Sr6Pb12(OH)4S15I2 in C2/m; vdW-DF3-opt2; density: 5.90 g/cm³